When the second intermediate in the aqueous cleavage of the Si-H bond of Si(OH)3-H by NH2O⁻ (3 further explicit waters, etchant at 1 mol/L, associative path; at this point: with the bond broken and a new group on the center) is calculated with B3LYP-D4/C-PCM, the Si-H distance (bond to the leaving group) is 4.169 Å. When the intermediate in the aqueous oxidation of the Si-H bond of SiF3-H by H2SO5 (3 further explicit waters, etchant at 1 mol/L, its parts already together, multistep oxidation; at this point: adduct) is calculated with B3LYP-D4/C-PCM, the Si-H distance (bond to the leaving group) is 1.464 Å, the Si-O distance (new bond) is 1.881 Å and the angle between the new bond and the bond to the leaving group is 89 degrees. We ran ωB97X-D3(BJ) on the encounter complex in the gas-phase protolytic reaction of SiH2I2 with (CH3)2NNH2 yielding SiHI2NHN(CH3)2 and H2 (singlet state) and found that its Si-H distance (bond that the reaction breaks) is 1.48 Å, its Si-H Mayer bond order (bond that the reaction breaks) is 0.90, its H-N distance (bond that the reaction breaks) is 1.02 Å, its H-N Mayer bond order (bond that the reaction breaks) is 0.98, its Si-N distance (bond that the reaction forms) is 2.32 Å and its Si-N Mayer bond order (bond that the reaction forms) is 0.36. When the gas-phase reaction SiHCl3 + CH3C(O)OH → SiCl3OC(CH3)(O) + H2 is calculated with ωB97X-D3(BJ), the Si-H distance (reacting bond in the first reactant) is 1.47 Å, the Si-H Mayer bond order (reacting bond in the first reactant) is 0.94, the Hirshfeld charge on the Si in the first reactant is 0.35 e, the H-O distance (reacting bond in the second reactant) is 0.97 Å and the H-O Mayer bond order (reacting bond in the second reactant) is 0.95. We ran B3LYP-D4/C-PCM on the first transition state in the aqueous cleavage of the Si-H bond of SiF3-H by acid hydrolysis with H3O⁺ (3 further explicit waters, etchant at 1 mol/L, associative path; at this point: 2 Si-O bonds form and H transfer) and found that its Si-H distance (bond to the leaving group) is 1.469 Å and its magnitude of the imaginary frequency is 100 cm-1. When the transition state in the aqueous cleavage of the Si-H bond of Si(SiH3)3-H (a cluster model of silicon) by water (2 further explicit waters, in pure water, direct path with no adduct; at this point: Si-O forms, Si-H breaks and 3 H transfers) is calculated with B3LYP-D4/C-PCM, the Si-H distance (bond to the leaving group) is 1.716 Å, the magnitude of the imaginary frequency is 554 cm-1, the Si-O distance (forming bond) is 1.729 Å and the angle between the forming bond and the bond to the leaving group is 82 degrees. When the transition state of the gas-phase ligand exchange SiHCl3 + Si(CH3)3(N(CH3)2) → SiCl3N(CH3)2 + SiH(CH3)3 (on the singlet potential energy surface) is calculated with ωB97X-D3(BJ), the Si-H distance (forming bond) is 1.63 Å and the Si-H Mayer bond order (forming bond) is 0.51. We ran B3LYP-D4/C-PCM on the first transition state in the aqueous oxidation of the Si-H bond of Si(SiH3)3-H (a cluster model of silicon) by H2O2 (4 further explicit waters, etchant at 1 mol/L, multistep oxidation; at this point: Si-O forms and H transfer) and found that its Si-H distance (bond to the leaving group) is 1.500 Å, its magnitude of the imaginary frequency is 380 cm-1, its Si-O distance (forming bond) is 1.988 Å and its angle between the forming bond and the bond to the leaving group is 78 degrees.